Simulation summary

Calculations on the (110) surface of Ge3Sn in C2/m (4.0 Å film, hydrogen-capped) with r2SCAN yield an electron affinity χ of 3.09 eV.
Calculations on tetragonal zinc diphosphide(0 0 1) surface (4.6 Å film) with PW91 yield an electron affinity χ of 3.52 eV.
Calculations on a freestanding sheet of 2H-tin(IV) sulfide (3 layers) with B3LYP yield an electron affinity χ of 4.76 eV. As measured, SnS2 (P-3m1) has an electron affinity of 4.2 eV.
With PBE, we obtain for a freestanding sheet of ordered SnSe1.25S0.75 in Cm, No. 8 (1 layer) (remark: doubtful) an electron affinity χ of 5.33 eV.